{"compound": "BaSiCl4F2", "space_group": "I4/mmm", "method": "DFT-PBEsol", "remark": "doubtful: the cell and its end members may not have kept one structure", "energy of mixing from BaSiF6 and BaSiCl6 in the Fm-3m structure [meV/atom]": -7.831}
{"compound": "BeCd2Zn2Te5", "space_group": "R3m", "method": "DFT-PBEsol", "volume [Å³ per atom]": 29.1}
{"compound": "HfAl7", "space_group": "Fm-3m", "method": "DFT-PBEsol", "bulk modulus [GPa]": 94}
{"compound": "MoCuPt", "space_group": "I4mm", "method": "rSCAN", "remark": "doubtful: it includes the strain energy of another functional's geometry", "energy of formation [eV per atom]": -0.09}
{"compound": "RhNiCu2", "space_group": "Pmm2", "method": "DFT-r2SCAN", "volume [Å³ per atom]": 12.0}
{"compound": "ordered In0.5Al1.5NAs", "space_group": "P3m1", "system": "-0.5% biaxial strain in the (11-20) plane", "method": "DFT-r2SCAN", "density of states within about 0.2 eV of the Fermi level [states/eV per atom]": 0.051, "energy relative to the unstrained cell [meV/atom]": 0.487, "mean in-plane stress, positive in tension [GPa]": -0.915}
{"compound": "Cs2Au2ZrS3Se", "space_group": "P1", "method": "DD-r2SCANH", "calculated smallest direct gap [eV]": 2.947}
{"compound": "ZnTiO3", "space_group": "Cmc21", "method": "OFR2", "hole mass (harmonic mean over directions) [m_e]": 1.946}